Fe1 Ge1 Mn1 Rh1 in F-43m | WC | electronic density of states near the Fermi level (within about 0.2 eV): 0.619 states/eV per atom | average Fermi velocity: 1.806 10⁵ m/s | spin polarization P close to the Fermi level: 89.30 % | largest single-site spin moment (m_max): 2.900 μ_B
TaW2S2Se4 in P3m1, at 4 GPa | TM | electronic density of states near the Fermi level (within about 0.2 eV): 0.297 states/eV per atom
Ge5 Si1 Ti2 Zr1 in C2 | hybrid DFT (HSE06) | electronic density of states near the Fermi level (within about 0.2 eV): 0.350 states/eV per atom
Al1 B1 Sb2 in R3m, biaxially strained by +2.25% in the (10-10) plane | TM | electronic density of states near the Fermi level (within about 0.2 eV): 0.039 states/eV per atom
Co3Pt2 in P-3m1, -0.75% biaxial strain in the (0001) plane | rSCAN | electronic density of states near the Fermi level (within about 0.2 eV): 0.834 states/eV per atom | spin polarization P close to the Fermi level: -40.37 % | largest single-site spin moment (m_max): 2.004 μ_B
Re1 Se4 V1 in Cm, at 4 GPa | DFT (LDA) | electronic density of states near the Fermi level (within about 0.2 eV): 0.399 states/eV per atom
N2 Pb1 Sn4 Zn1 in P-6m2 | rev-vdW-DF2 | electronic density of states near the Fermi level (within about 0.2 eV): 0.320 states/eV per atom
Hf5 Mg1 in P-62m | HSE12 | electronic density of states near the Fermi level (within about 0.2 eV): 0.422 states/eV per atom
Co2Si in Fm-3m | hybrid DFT (HSE06) | electronic density of states near the Fermi level (within about 0.2 eV): 0.627 states/eV per atom | spin polarization P close to the Fermi level: -31.38 % | largest single-site spin moment (m_max): 0.324 μ_B
In1 Rh1 U1 in P-62m, +1.5% equibiaxial strain in (0001), other strain components zero | hybrid DFT (HSE06) | electronic density of states near the Fermi level (within about 0.2 eV): 0.630 states/eV per atom | spin polarization P close to the Fermi level: 8.67 % | largest single-site spin moment (m_max): 2.096 μ_B
Au2Pb5 in R-3m, at 1 GPa | r2SCAN+SOC | electronic density of states near the Fermi level (within about 0.2 eV): 0.482 states/eV per atom
Cr2GaC MAX phase in P63/mmc, +1% uniaxial strain along [0001] | DFT (r2SCAN) | electronic density of states near the Fermi level (within about 0.2 eV): 0.720 states/eV per atom | total energy per atom referenced to zero strain: 0.932 meV/atom | uniaxial stress σ (positive in tension): 2.804 GPa
FeCo in Pnma, on the lattice of TiCo | optB88-vdW | electronic density of states near the Fermi level (within about 0.2 eV): 0.908 states/eV per atom | spin polarization P close to the Fermi level: -60.69 % | largest single-site spin moment (m_max): 2.753 μ_B; vs observed: unstrained FeCo (Pm-3m): ordered moment 2.9 μB (for Fe, ordered alloy, neutron diffraction and magnetometer)
Al1 Fe6 Ge1 in P-6m2, spin-restricted | DFT-PBEsol | electronic density of states near the Fermi level (within about 0.2 eV): 2.402 states/eV per atom | energy relative to the ferromagnetically initialized state: 224.8 meV per Fe atom
In3 Ti4 V1 in I4/mmm | DFT-PBEsol | electronic density of states near the Fermi level (within about 0.2 eV): 0.622 states/eV per atom | Voigt–Reuss–Hill shear modulus: 41.90 GPa | E_Hill: 112.6 GPa | c11: 206.6 GPa | c12: 44.15 GPa | c13: 111.6 GPa
Ag1 Al3 Eu1 in I4mm | DFT (r2SCAN) | electronic density of states near the Fermi level (within about 0.2 eV): 0.984 states/eV per atom | spin polarization P close to the Fermi level: 63.62 % | Voigt–Reuss–Hill shear modulus: 39.03 GPa | E_Hill: 98.57 GPa | c11: 121.9 GPa | c12: 26.82 GPa
Al2F3 in C2/m | AM05 | electronic density of states near the Fermi level (within about 0.2 eV): 0.058 states/eV per atom
Ag1 As1 Hf1 Si1 in P4/nmm, cell parameters taken from HfCuSiAs | DFT-PBEsol | electronic density of states near the Fermi level (within about 0.2 eV): 0.217 states/eV per atom
Co1 Cr1 Ir2 in Pmmn | vdW-DF-cx | electronic density of states near the Fermi level (within about 0.2 eV): 0.925 states/eV per atom
In1 Ir1 O6 Sr2 in C2/m, biaxially strained by +1.5% in the (001) plane | DFT-PBEsol | electronic density of states near the Fermi level (within about 0.2 eV): 0.493 states/eV per atom | spin polarization P close to the Fermi level: -78.31 % | largest single-site spin moment (m_max): 1.083 μ_B | total energy per atom referenced to zero strain: 3.341 meV/atom | mean in-plane stress (negative in compression): 2.860 GPa
Pd5ZnBi in P4/mmm | DFT-PBEsol | electronic density of states near the Fermi level (within about 0.2 eV): 0.522 states/eV per atom | Voigt–Reuss–Hill shear modulus: 49.16 GPa | E_Hill: 132.9 GPa | c11: 187.2 GPa | c12: 121.3 GPa | c13: 135.2 GPa
Ag1 Pt6 Zr1 in P4/mmm, biaxially strained by +1.2% in the (001) plane | DFT (r2SCAN) | electronic density of states near the Fermi level (within about 0.2 eV): 0.863 states/eV per atom | total energy per atom referenced to zero strain: 3.565 meV/atom | mean in-plane stress (negative in compression): 2.862 GPa
ZnRhSi2 in Pmmn | hybrid DFT (HSE06) | electronic density of states near the Fermi level (within about 0.2 eV): 0.246 states/eV per atom
Mo1 Pd3 Si2 in P4/mmm | DFT (r2SCAN) | electronic density of states near the Fermi level (within about 0.2 eV): 0.602 states/eV per atom | Voigt–Reuss–Hill shear modulus: 38.71 GPa | E_Hill: 109.2 GPa | c11: 262.2 GPa | c12: 151.5 GPa | c13: 190.1 GPa
Ag4 Ca2 In3 Mg1 in P-4m2 | DFT (r2SCAN) | electronic density of states near the Fermi level (within about 0.2 eV): 0.508 states/eV per atom
Mo2 Nb1 Si2 V3 in Pmm2, +1% [010] uniaxial strain | DFT-PBEsol | electronic density of states near the Fermi level (within about 0.2 eV): 0.684 states/eV per atom | total energy per atom referenced to zero strain: 1.610 meV/atom | uniaxial stress σ (positive in tension): 3.566 GPa
Nb5 S2 in I4/mmm | mBEEF (remark: doubtful) | electronic density of states near the Fermi level (within about 0.2 eV): 0.661 states/eV per atom
Ni2 Rh1 Ru7 in P3m1 | v2-sregTM | electronic density of states near the Fermi level (within about 0.2 eV): 0.973 states/eV per atom
Ti2Ta2N3 in I4/mmm | SOGGA | electronic density of states near the Fermi level (within about 0.2 eV): 0.485 states/eV per atom
La3 Rh1 Se2 in I4/mmm | DFT (r2SCAN) | electronic density of states near the Fermi level (within about 0.2 eV): 0.722 states/eV per atom
Al1 Ni2 Ti1 in Fm-3m, biaxially strained by +0.8% in the (001) plane | DFT (r2SCAN) | electronic density of states near the Fermi level (within about 0.2 eV): 0.816 states/eV per atom | average Fermi velocity: 3.135 10⁵ m/s | total energy per atom referenced to zero strain: 1.037 meV/atom | mean in-plane stress (negative in compression): 1.720 GPa
Hf1 Sn1 Ta1 Te6 in P3m1 | HSE06+D3(BJ) | electronic density of states near the Fermi level (within about 0.2 eV): 0.287 states/eV per atom